First-principles data

Within r2SCAN, Zn2AgRu in P4/mmm is found to have an ε2^inter(3 eV) of 18 and an ε2^inter(5 eV) of 5.8.
ZnRuSc in I4mm was studied in r2SCAN, where its Ru–Zn nearest-neighbor distance equals 2.64 Å and its Sc–Zn nearest-neighbor distance equals 2.74 Å.
Within r2SCAN, Rh4MgCa2P3 in P-4m2 is found to have a Re εr at 633 nm wavelength of -1.1 and an imaginary permittivity ε″ at 633 nm of 17.
Within r2SCAN, Y6AsP2Se3 in C2/m is found to have an Y–P nearest-neighbor distance of 2.78 Å, an Y–As nearest-neighbor distance of 2.84 Å and an Y–Se nearest-neighbor distance of 2.92 Å.